- Si (silicon), Mo at a substitutional site, charge -1, spin 1/2, about D2d symmetry, nucleus: Si with 4 Si at 2.35 to 2.36 Å, 5.94 Å from the atom with the most spin, mean of 4 alike: PBEsol on HSE06 geometries atomic spin population (Voronoi partitioning) 0.005 electrons
- m-hafnium oxide, N interstitial defect paired with a N interstitial defect, charge +1, spin 1/2, about C1 symmetry, nucleus: Hf with 7 O at 2.04 to 2.52 Å and 2 N at 2.12 to 2.64 Å, 2.12 Å from the atom with the most spin: hybrid DFT (HSE06) (remark: this charge is never the stable one) atomic spin population (Voronoi partitioning) 0.013 electrons, spin-up minus spin-down s occupation in the atom's PAW sphere 0.001 electrons, p-orbital spin population in the atom's PAW sphere 0.002 electrons, d-projected spin magnetization within the atom's PAW sphere 0.012 electrons
- 4H-SiC (P63mc), B on Si's site next to interstitial C, 4H polytype, charge 0, spin 1/2, on the hexagonal site of Si, about Cs symmetry, nucleus: Si with 4 C at 1.87 to 1.94 Å, 2.94 Å from the atom with the most spin, mean of 2 alike: r2SCAN on HSE06 geometries atomic spin population (Voronoi partitioning) 0.035 electrons
- low quartz (silica), substitutional C on the Si site paired with substitutional P on the Si site, charge 0, spin 1/2, about C1 symmetry, nucleus: C with 3 O at 1.35 to 1.37 Å, part of the defect and with the most spin: r2SCAN on HSE06 geometries (remark: this charge is never the stable one) atomic spin population (Voronoi partitioning) 0.664 electrons